Task: estimate the HSE06 on r²SCAN geometries result for a Ga atom (bonded to 4 O; 3.59 Å from the defect) at an O vacancy (charge 0; the missing O was bonded to 4 Zn; nearest metals Zn at 1.6 Å, Zn at 1.8 Å, Zn at 1.8 Å, Zn at 2.9 Å and Zn at 3.1 Å) in amorphous oxide with a metal composition of In:Ga:Zn = 1:3:6 (remark: such values missed their lab check; a learned potential made the glass).
Answer: ⁷¹Ga NMR quadrupolar coupling parameter C_Q 17.2 MHz

Q: What does HSE06-D3(BJ)//r²SCAN+rVV10 give for the etch step (*Si)2SiI2 + I(g) → (*Si)SiI3 + *Si• (I• breaking the Si-Si back bond; once the site has reacted with 1 HI) on Si(100)-(2×1) surface with every surface dimer terminated by one H per atom (1.18 nm^2 surface supercell) (remark: not checked against measurements; without the halogen atom's spin-orbit coupling)?
A: The adsorption energy of the reactant in the initial state, negative when bound is -0.64 eV.

Task: estimate the optB88-vdW//rev-vdW-DF2 result for the reaction Co(Me-amd)2* → Co(CH3NC(CH3)NCH2)(Me-amd)* + H* on Co/Si-terminated CoSi(100) precovered with 10.2 H per nm² (1.56 nm² cell, Me-amd: N,N'-dimethylacetamidinate) (remark: the same calculation in rev-vdW-DF2 missed its lab check on clean surfaces' barriers; the barrier may be far too high, as the path may not begin at the reactant's lowest pose; the clean surface was searched harder than the layer; it binds differently on the clean surface).
Answer: ΔEa,app (covered − clean), with gas-phase reference states 2.89 eV

Q: What does RPBE ΔSCF on r²SCAN+rVV10 geometries give for a W atom (bonded to O and 4 Cl, and to 4 Mo of the surface) of intact adsorbed WOCl4 on clean Mo(110) (adsorbate coverage of 0.89 per nm²) (remark: its lab check passed, but had no case like this; partly dissociated, with a bond stretched by over 18%; its calibration, in a metal, may not carry over; at best metastable, as a reacted form is lower; less sure for a transition metal in a compound)?
A: The W 4f7/2 core-level binding energy (CLBE, Fermi-level reference, aligned to one measured peak) is 31.78 eV.

Task: estimate the PBEsol on r²SCAN geometries result for Li migration by the vacancy mechanism in TaN (P-62m) (on Ta's site, paired with a vacancy of Ta) (remark: not checked against measurements; a structure wasn't relaxed in its final electronic state; activation energies built on it missed their lab check).
Answer: migration barrier within the (001) plane 4.17 eV, Em (3D), upper bound 4.57 eV and highest saddle-point energy for solute jumps, relative to the most stable solute–vacancy pair 1.31 eV

Q: What does r²SCAN+rVV10 give for the band of the bend of OH bonded to three La (mixed with the bend of OH bonded to Hf and La; the 2nd highest in wavenumber of 4 such; one mode per cell) at the reacting site after the step O-H* + O-HfCl3* → (O)2HfCl2* + HCl (earlier: HfCl4 binds at O-H and loses Cl as HCl) on hydroxylated hexagonal La2O3(0001) with 10.0 × 10¹⁴ OH per cm² (supercell cross-section 1.2 nm²) (remark: such values missed their lab check in r2SCAN+rVV10; one of several forms of this termination; the product may have lower forms)?
A: The vibrational frequency in the harmonic approximation is 736 1/cm and the harmonic frequency of the deuterated isotopologue (D replacing H) is 547 1/cm.

Task: estimate the LAK on r²SCAN geometries result for an O atom (bonded to 2 In and 1 Zn; to 2 In and 2 Zn without the defect; 1.91 Å from the defect) at an O vacancy (charge +2; the missing O was bonded to 2 In and 1 Ga; nearest metals Ga at 2.3 Å, In at 2.5 Å, In at 2.6 Å, Zn at 2.9 Å and In at 3.1 Å) in amorphous In-Ga-Zn oxide (In:Ga:Zn = 3:2:1) (remark: such values missed their lab check; a learned potential made the glass; the sign means little, as η is near 1).
Answer: ¹⁷O quadrupole coupling constant (C_Q) -4.57 MHz

Task: estimate the ωB97M-V/SMD//B3LYP-D4 result for the aqueous cleavage of the In-O bond of In(OH)2(H2O)-OIn(OH)2(H2O) (a cluster model of In2O3) by H3PO4 (3 further explicit waters, etchant at 1 mol/L, a path on which the metal first binds the new group) (remark: this method missed its lab check; includes the metal's uptake of water; the metal may hold too few waters; forms with a further bridge, which can be much lower, were left out).
Answer: first-intermediate electronic energy (after the metal binds a new group other than water, before bond cleavage) referenced to the reactants at infinite separation -206.9 kJ/mol, electronic energy of the second transition state relative to the separated reactants, In-O forms and H transfer -173.2 kJ/mol and E_elec(TS3, In–O cleavage) − ΣE_elec(isolated reactants) -161.8 kJ/mol